Calculated properties

At the DFT-r2SCAN level, Co₆BeSi₁₂ (Cm) shows a bulk modulus of 180 GPa.

According to r²SCAN+rVV10, KCrTe2 (Fd-3m) has a bulk modulus of 40 GPa.

According to DFT-r2SCAN, Sc₂Zr₂O₇ (Amm2) has a bulk modulus of 206 GPa.

At the r²SCAN+U+rVV10 level, Ni4Al2O7 (P-3m1) shows a bulk modulus of 134 GPa.

At the DFT-r2SCAN level, Y₃NiBSe₇ (P6₃) shows a bulk modulus of 63 GPa.

According to DFT-PBEsol, V₆CSb₂Te₂ (R-3m) has a bulk modulus of 125 GPa.

According to DFT-r2SCAN, Fe₆NiRh₄Ga (P4/mmm) has a bulk modulus of 204 GPa.

According to DFT-PBEsol, Mn₇Se₈ (C2/m) has a bulk modulus of 48 GPa.